crystal	symmetry	case	method	remark	result
As dangling bond (backed by two Ga and one In) with added OH near the interface of Al2O3 on In0.5Ga0.5As(110)	-	1.0 Å into the In0.5Ga0.5As from interface 2, the lower (110) face of In0.5Ga0.5As against Al2O3	hybrid DFT (HSE06)	one site in one model; the passivant also bonds to other atoms; this method missed its lab check	69Ga isotropic hyperfine interaction at the main spin-bearing atom, charge state -1 1635.6 MHz
(101) surface of α-cristobalite SiO2 with 4.9 Q³ silanols/nm²	-	band of the C-C stretch of CH bonded to two C and Hf (the lower in wavenumber of 2 such; one mode per cell) at the reacting site before the step O-Hf(C5H5)(OH)2* + H2O → O-Hf(OH)3* + CpH (earlier: HfCp(NMe2)3 binds at O-H and loses NMe2 as HNMe2, then H2O replaces the grafted group's NMe2 with OH, releasing HNMe2 (twice)), 1.6 nm² cell	r2SCAN+rVV10	not checked against measurements	surface-normal component of the infrared intensity per cell 0.3 km/mol
gas-phase silylation Ni(EtCp)2 + SiH4 → Ni(EtCp)(SiH3) + EtCpH	-	EtCpH: 1-ethylcyclopentadiene	transition-state theory with Eckart tunneling on ωB97M-V//ωB97X-D3(BJ)	not checked against measurements	log10 of the high-pressure-limit rate constant (cm³ molecule⁻¹ s⁻¹) at 100 °C -36.7; log10 of the high-pressure-limit rate constant (cm³ molecule⁻¹ s⁻¹) at 200 °C -31.8; log10 of the high-pressure-limit rate constant (cm³ molecule⁻¹ s⁻¹) at 300 °C -28.6; log10 of the high-pressure-limit rate constant (cm³ molecule⁻¹ s⁻¹) at 400 °C -26.3
a bilayer of ZrSSe (Se-Zr-S from the bottom) on GaSe sliding from AbbA BaC to AbbA CbA stacking	-	sites lettered from the bottom, anions in capitals, strained to a common lattice	r2SCAN+rVV10	not checked against measurements	lattice constant 3.742 Å; biaxial strain Δa/a0 of the GaSe sheet -0.22 %; biaxial strain of the ZrSSe (Se-Zr-S from the bottom) layer 0.25 %; magnitude of the electrostatic potential drop across a lone ZrSSe layer on this lattice 0.076 V; change in the electrostatic potential step (top vacuum minus bottom vacuum) -58.8 mV; half the magnitude of the change in 2D out-of-plane polarization on switching 0.260 pC/m
F on O's site in amorphous In-Ga oxide (In:Ga = 1:1)	-	at an O site originally bonded to Ga at 1.88 Å, Ga at 1.90 Å, In at 2.18 Å, Fermi level at the conduction band minimum, against ½F2 and ½O2	hybrid DFT (HSE06)	a learned potential made the glass; not checked against measurements; one site in one model; a lower form exists; may include the glass's own relaxation; it settled at another place or with other bonds	formation energy in charge state +1 -0.90 eV
amorphous InZnO_x (In/Zn = 1/3)	-	In atom (bonded to 6 O; 3.99 Å from the defect) at an O vacancy holding two H (charge 0; as two H on metals; the missing O was bonded to 3 In and 1 Zn; nearest metals In at 1.7 Å, Zn at 2.3 Å, In at 2.4 Å, In at 2.7 Å and In at 3.6 Å)	DFT (r2SCAN)	not checked against measurements; a learned potential made the glass; with the core hole its sign may differ	initial-state In 1s core-level shift (CLS) from the mean In binding energy in the defect-free film -0.44 eV; defect-induced initial-state shift in the In 1s binding energy of the same atom 0.13 eV
polar Pca2₁ Hf0.75Zr0.25O2 containing Gd on 6.25% of cation sites together with compensating O-site vacancies on 1.56% of O sites	-	stress-free, one quasi-random Hf23Zr7Gd2O63 cell, uniform polarization reversal with oxygen crossing the cation planes, through Pbcm	DFT-LDA	not checked against measurements	polarisation switching barrier 150.1 meV per formula unit; energy of the switched state relative to the initial state, with the dopant sites unchanged 2.3 meV per formula unit; ½ΔP on switching, c-axis component 66.4 μC/cm2
amorphous In-Ga-Zn-O (In:Ga:Zn = 1:1:4)	-	In atom (bonded to 5 O at 2.06 to 2.31 Å), defect-free, quenched sample 5	DFT (r2SCAN)	such values missed their lab check, which had only other elements; a learned potential made the glass	¹¹⁵In NQCC (C_Q) -281 MHz; EFG asymmetry parameter η 0.40
amorphous In-Ga-Zn-O (In:Ga:Zn = 2:3:1)	-	Ga atom (with a share of the trapped electrons; neighbours O at 1.86, 1.90 and 1.93 Å; nearest metal In at 2.69 Å; 4.2 Å from the defect) at an O vacancy holding one H (charge -1; as H on metal; the missing O was bonded to 1 In, 1 Ga and 2 Zn; nearest metals Zn at 1.8 Å, Zn at 1.9 Å, Ga at 2.1 Å, In at 2.4 Å and In at 3.4 Å)	HSE06 on r2SCAN geometries	such values missed their lab check; a learned potential made the glass; metals trap two of the electrons, and in HSE06 such forms are almost never as stable as charge +1	⁷¹Ga quadrupolar coupling constant C_Q -14.7 MHz; EFG asymmetry parameter η 0.53
CH3C(C)NC_ad on the CoAl(110) facet terminated by both Al and Co in the presence of 14.3 preadsorbed aluminum atoms per nm²	-	0.91 nm² cell	optB88-vdW//rev-vdW-DF2	the same calculation in rev-vdW-DF2 missed its lab check on clean surfaces	formation energy relative to CH4(g), NH3(g) and H2(g) 5.06 eV
germanium vacancy close to the interface between SiO2 and Si0.75Ge0.25(110) strained to the Si lattice constant	-	8.7 Å into the Si0.75Ge0.25 from interface 1, at a site bonded to 2 Ge + 2 Si	hybrid DFT (HSE06)	one site in one model; this method missed its lab check	29Si isotropic hyperfine interaction at the main spin-bearing atom, charge state +1 -308.0 MHz
interstitial C near the interface of nitrided SiO2 on the polar faces of 4H-SiC	-	0.4 Å into the 4H-SiC from interface 1, the Si face, (0001), of 4H-SiC against nitrided SiO2, bonded to 4 Si at charge +2, bonded to 4 Si at charge -2	DFT (r2SCAN)	one site in one model; the defect moves or rebonds away from this site; the same calculation in HSE06 missed its lab check	U_eff = E(q+1) + E(q−1) − 2E(q) at q = 0 0.79 eV; U_eff = E(q+1) + E(q−1) − 2E(q) at q = -1 0.62 eV
reaction Ni(Me-amd)2(g) + 7/2 CH3OH(g) → Ni(s) + 7/2 CO(g) + 2 N2(g) + 8 CH4(g)	-	Me-amd: N,N'-dimethylacetamidinate	optB88-vdW//rev-vdW-DF2	this method missed its lab check, putting depositions too far uphill	reaction energy (electronic) -1.93 eV; reaction free energy ΔG(T = 200 °C, pi = 1 bar for each gas) -8.62 eV; reaction free energy ΔG(T = 300 °C, pi = 1 bar for each gas) -9.82 eV; reaction free energy ΔG(T = 400 °C, pi = 1 bar for each gas) -11.02 eV
amorphous InGaO_x (In/Ga = 2/1)	-	O atom (bonded to 4 In; 2.62 Å from the defect) at an O vacancy holding one H (charge +1; as H on metal; the missing O was bonded to 4 In; nearest metals In at 2.2 Å, In at 2.2 Å, In at 2.4 Å, In at 2.6 Å and In at 3.6 Å)	DFT (r2SCAN)	such values missed their lab check; a learned potential made the glass	¹⁷O quadrupolar coupling constant C_Q -1.19 MHz; EFG asymmetry parameter η 0.78
monoclinic InGaZnO4	P2/m	iridium-on-gallium substitution (IrGa), Ga and Zn ordered in rows, charge 0, spin 1, about Cs symmetry	r2SCAN on HSE06 geometries	-	total net spin on gallium atoms 0.03 electrons; total net spin on indium atoms 0.00 electrons; total net spin on iridium atoms 1.39 electrons; total net spin on oxygen atoms 0.54 electrons; total net spin on zinc atoms 0.05 electrons
amorphous In-Ga-Zn-O (In:Ga:Zn = 5:1:3)	-	In atom (bonded to 6 O at 2.13 to 2.49 Å), defect-free, quenched sample 5	HSE06 on r2SCAN geometries	such values missed their lab check, which had only other elements; a learned potential made the glass	¹¹⁵In NQCC (C_Q) 147 MHz